Simulation summary

Formula	Case	Method	Remark	Quadrupole coupling C_Q of ¹⁷O [MHz]	Field-gradient asymmetry η
underdense amorphous InGaZnO₄ of density 4.75 g/cm³	O atom (bonded to 2 In, 1 Ga and 1 Zn; 3.70 Å from the defect) at an O vacancy holding one H (charge -1; as H on metal; the missing O was bonded to 1 In, 1 Ga and 1 Zn; nearest metals Zn at 1.6 Å, Ga at 2.0 Å, In at 2.5 Å, Ga at 3.2 Å and Zn at 3.7 Å)	r2SCAN meta-GGA	such values missed their lab check; a learned potential made the glass; metals trap two of the electrons, and in HSE06 such forms are almost never as stable as charge +1; the sign means little, as η is near 1	-2.56	0.96